HSE06 run on Zr2BTe [P63/mmc] finished: density of states N(E) averaged over approximately EF ± 0.4 eV = 0.362 states/eV per atom
PBEsol run on Mg5STe2Se2 [#8] finished: ΔHf = -1.08 eV per atom